Simulation summary

With harmonic transition-state theory on rev-vdW-DF2, we obtain for the reaction SiH2Cl2* → SiH2Cl* + Cl* on Ni/Si-terminated NiSi(111) precovered with 6.9 Cl per nm² (1.16 nm² cell) (remark: this method missed its lab check on clean surfaces' barriers; the layer rearranges into a higher form than its reference, and a lower one may exist) a 300 °C reverse rate constant per site at unit coverages, log10(k/s⁻¹) of 2.3. Calculations on the surface reaction H2(ad) → 2 H(ad) on Rh(211) with coadsorbed acetylacetonate (acac) at 2.2 nm⁻² (1.78 nm² cell, acac: acetylacetonate) with harmonic transition-state theory on rev-vdW-DF2 (remark: this method missed its lab check on clean surfaces' barriers) yield a 300 °C reverse rate constant per site at unit coverages, log10(k/s⁻¹) of 7.7 and a log10(reaction probability per collision from the gas) at 300 °C, site blocking by the layer ignored of -0.2.